Simulation summary

Task: estimate the rev-vdW-DF2 result for the band of the O-H stretch of weakly hydrogen-bonded OH bonded to two Hf (one mode per cell) at the reacting site after the step O-H* + O-HfCl3* → (O)2HfCl2* + HCl (earlier: HfCl4 binds at O-H and loses Cl as HCl) on a-HfO$_2$ terminated by OH at an areal density of 6.7 nm⁻² (in-plane cell area of 1.2 nm²) (remark: such values missed their lab check in r2SCAN+rVV10; one small patch, and a learned potential made the glass; the product may have lower forms).
Answer: harmonic normal-mode frequency 3497 cm^-1

Q: What does r²SCAN molecular dynamics give for the recoil ejection of Ge from the surface of dimerized Ge(100) (2×1) with a single H chemisorbed on every dimer atom (0 K, 1.28 nm² cell, one trajectory: Ge kicked outward along the normal with 10.96 eV, 4 Ge-Ge bonds to the surface, 2.72 Å below the topmost atom)?
A: The instantaneous E$_k$ of Ge in the surface-normal direction at 268.82 fs is 0.37 eV.